PBEsol on r2SCAN+rVV10 geometries predicts that a free-standing (001) film of 8 cation layers cut from polar orthorhombic (Pca21) Hf0.5Zr0.5O2 (polar axis c, Hf and Zr in alternate planes, bare, faces named by its polarization as cut) (remark: not checked against measurements; the film left that phase as it relaxed, and what it became depends on the search) has a slab energy in excess of the bulk crystal divided by the total area of both surfaces of 1.629 J m⁻², a ΔE_tot w.r.t. the bulk P21/c phase of 391.9 meV per cation and a vacuum level (VL) offset of the +P face with respect to the −P face of -0.14 eV. r2SCAN on r2SCAN+rVV10 geometries gives a freestanding (001)-oriented HfO2 thin film 8 cation layers thick, cut from the ferroelectric orthorhombic Pca2_1 phase ([001] polar axis, two-sided H2O adsorption, 2 per side per 26 Å² cell, sides defined by the as-cut polarization) (remark: not checked against measurements; the film left that phase as it relaxed, and what it became depends on the search) a surface excess energy per unit area relative to the parent crystal and gaseous H2O at 0 K, averaged over both sides of -0.212 J m⁻² and an E_form from bulk monoclinic P21/c and free molecular H2O at 0 K of 18.3 meV per cation. PBEsol on r2SCAN+rVV10 geometries gives a free-standing (111) film of 5 cation layers cut from polar orthorhombic (Pca21) ZrO2 (polar axis c, with 4 × (O replaced by 2 F) on each face per 46 Å² cell) (remark: not checked against measurements; includes the effect of the field from its faces' net charge) a surface excess energy per unit area, averaged over the top and bottom surfaces and referenced to the crystal and free HF and H2O at 0 K of -0.775 J m⁻², a formation energy relative to bulk monoclinic P21/c and gas-phase HF and H2O at 0 K of -168.9 meV per cation and a surface reaction energy for HF on the bare film, per O swapped for 2 F with H2O eliminated (negative if downhill) of -1.475 eV.